Formula	Space group	Theory	Result
Co3LaKGe3	P4/nmm, tetragonal	r²SCAN+rVV10	elongation of the equilibrium crystal shape 1; flatness of the minimum-surface-energy crystal shape 7.76; relative area of the most exposed facet family in the Wulff construction 79 %; weighted surface energy γ̄ (Wulff shape) 0.35 J/m^2; energy of formation of a 5 nm nanocrystal -0.235 eV/atom; sphericity of the equilibrium crystal shape 0.51
In2Mg5	Ibam, orthorhombic	r²SCAN+rVV10	elongation of the equilibrium crystal shape 1.02; flatness of the minimum-surface-energy crystal shape 1.05; relative area of the most exposed facet family in the Wulff construction 20 %; weighted surface energy γ̄ (Wulff shape) 0.78 J/m^2; energy of formation of a 5 nm nanocrystal 0.023 eV/atom; sphericity of the equilibrium crystal shape 0.96
InVO2	C2/m	DFT-r2SCAN	elongation of the equilibrium crystal shape 1.13; flatness of the minimum-surface-energy crystal shape 1.53; relative area of the most exposed facet family in the Wulff construction 27 %; weighted surface energy γ̄ (Wulff shape) 0.66 J/m^2; energy of formation of a 5 nm nanocrystal -1.923 eV/atom; sphericity of the equilibrium crystal shape 0.89
Sn3Sb4	R-3m, rhombohedral	r²SCAN+rVV10	elongation of the equilibrium crystal shape 1; flatness of the minimum-surface-energy crystal shape 1.28; relative area of the most exposed facet family in the Wulff construction 26 %; weighted surface energy γ̄ (Wulff shape) 0.48 J/m^2; energy of formation of a 5 nm nanocrystal 0.121 eV/atom; sphericity of the equilibrium crystal shape 0.92
ordered Ba0.5Sr0.5Sc3TiOs3Sb	Pmm2, orthorhombic	DFT-r2SCAN	elongation of the equilibrium crystal shape 1.01; flatness of the minimum-surface-energy crystal shape 5.74; relative area of the most exposed facet family in the Wulff construction 75 %; weighted surface energy γ̄ (Wulff shape) 0.61 J/m^2; energy of formation of a 5 nm nanocrystal -0.548 eV/atom; sphericity of the equilibrium crystal shape 0.58
Sc7As3Se	P3m1, trigonal	DFT-r2SCAN	elongation of the equilibrium crystal shape 1.13; flatness of the minimum-surface-energy crystal shape 1; weighted surface energy γ̄ (Wulff shape) 0.89 J/m^2; energy of formation of a 5 nm nanocrystal -0.958 eV/atom; sphericity of the equilibrium crystal shape 0.93
Bi2Ag4O5	Pnna, orthorhombic	DFT-r2SCAN	elongation of the equilibrium crystal shape 1.61; flatness of the minimum-surface-energy crystal shape 1.26; relative area of the most exposed facet family in the Wulff construction 64 %; weighted surface energy γ̄ (Wulff shape) 0.41 J/m^2; energy of formation of a 5 nm nanocrystal -0.610 eV/atom; sphericity of the equilibrium crystal shape 0.84
CuLa2CsSe4	Cmcm, orthorhombic	r²SCAN+rVV10	elongation of the equilibrium crystal shape 1.05; flatness of the minimum-surface-energy crystal shape 1.05; relative area of the most exposed facet family in the Wulff construction 57 %; weighted surface energy γ̄ (Wulff shape) 0.52 J/m^2; energy of formation of a 5 nm nanocrystal -1.699 eV/atom; sphericity of the equilibrium crystal shape 0.86